Simulation summary

crystal, system, method, remark, lower limit of log_10[R_uptake(Cu(111))/R_uptake(SiO2)] at 150 °C, lower limit of log_10[R_uptake(Cu(111))/R_uptake(SiO2)] at 250 °C, lower limit of log_10[R_uptake(Cu(111))/R_uptake(SiO2)] at 350 °C, "log10(uptake rate on Cu(111) / uptake rate on SiO2) at 150 °C, upper limit", "log10(uptake rate on Cu(111) / uptake rate on SiO2) at 250 °C, upper limit", "log10(uptake rate on Cu(111) / uptake rate on SiO2) at 350 °C, upper limit"
bare Cu(111) vs. a-SiO2 (4.1 OH/nm²), "initial uptake of trimethylaluminium after the inhibitor bis(dimethylamino)dimethylsilane (100 Pa; a layer with a one-molecule gap in each cell wherever it stays), partial pressure of the precursor: 10 Pa", transition-state theory on r2SCAN+rVV10 (no better than guessing on published processes), "this method missed its lab check on sticking probabilities; first steps on ideal surfaces, not a film's selectivity; one patch of a glass that a learned potential made; the limits are for a further step that takes 1 s or no time; the slab has a lower form; this approach missed its lab check on selectivity; uptake on Cu(111) may be too high; uptake on SiO2 may be too high", -2.2, -1.9, -1.6, 0.4, 1.1, 1.6